Computed values

Within AM05, a Hg-for-In substitution (site 2 of 2) in thallium indium bromide TlInBr3 in R3, No. 146 (1/6 substitution) (remark: doubtful: the moment doesn't fit the electron count, so bands are partly filled on this k-mesh) is found to have a net spin magnetisation per cell of 0.555 μ_B and a largest single-site spin moment (m_max) of 0.126 μ_B. the cesium sodium tungsten fluoride Cs2NaWF6 in Fm-3m, No. 225 was studied in r2SCAN+D3(BJ) (remark: doubtful: the average over energy may be far from the value at the Fermi level itself, and can even change the other way), where its mean density of states in a window of roughly ±0.4 eV centred on E_F equals 0.837 states/eV per atom.